When Sr3Bi2Fe2O9 [Imm2] is calculated with r²SCAN+U, the calculated density is 6.33 g cm⁻³, the E_hull (compound itself excluded from the hull) is 58 meV per atom and the DOS at E_F is 0.11 per eV per atom. We ran DFT-HSE06 on BaCuScTe₃ [Cmcm] and found that its calculated energy gap is 0.91 eV. We ran r²SCAN+U on BaSmCuFeO₅ [P4mm] and found that its transport spin polarization for the optimal current direction is 0.0 %, its maximal altermagnetic spin-splitting energy is 0.00 eV and its average AM spin splitting is 0.000 eV. We ran r²SCAN+rVV10 on CsCuFeF₆ [P2₁] and found that its site magnetic moment (max.) is 3.95 μB, its saturation magnetization is 0.00 T and its energy gain of the FM state over the most stable alternative spin configuration is -45 meV per magnetic atom. We ran DFT-r2SCAN on LaPdZn [P-62m] and found that its shear modulus is 25 GPa and its Young modulus is 68 GPa. When VReB [Ima2] is calculated with DFT-r2SCAN, the ΔH_f is -0.58 eV per atom. When NbSe₂I₂ [C2/m] is calculated with r²SCAN+rVV10, the calculated density is 5.54 g cm⁻³, the E_hull (compound itself excluded from the hull) is -27 meV per atom and the cohesion energy is 3.69 eV per atom. When KBaCd₃As₃ [P4/nmm] is calculated with DFT-r2SCAN, the average volume per atom is 26.9 Å³ per atom. We ran HSE06 under pressure (with r²SCAN's cells and pressures) on TlBiF₆ [R3̄] and found that its dE_g/d ln V of the lowest direct gap (HSE06) is 5.04 eV. We ran PBE+U on BaCr₃O₆ [C2/m] (remark: the magnetic order is undecided) and found that its net spin moment is 0.80 μB per atom. We ran DFT-HSE06 on Th₂Se₃S [P6̄2m] and found that its calculated energy gap is 0.79 eV. We ran DFT-r2SCAN on YTh₂As₃ [I4/mmm] and found that its net spin moment is 0.00 μB per atom. We ran DFT-HSE06 on Cs₃Cu₃As₂ [R3̄m] and found that its calculated direct gap E_g^dir is 2.05 eV, its calculated density is 4.91 g cm⁻³ and its E_hull (compound itself excluded from the hull) is -51 meV per atom. When Li2Gd [Fd-3m] is calculated with DFT-PBE, the calculated energy gap is 0.00 eV. When RhPS [P2₁3] is calculated with DFT-r2SCAN, the average volume per atom is 15.2 Å³ per atom. We ran DFT-r2SCAN on La₅V₃N₁₀ [P4mm] and found that its net spin moment is 0.00 μB per atom.